Simulation summary

Within r2SCAN meta-GGA, Pd14CuAs in Amm2 is found to have an average Bader volume of Pd of 15.1 Å3, an average Bader volume of Cu of 11.0 Å3 and an average Bader volume of As of 14.2 Å3.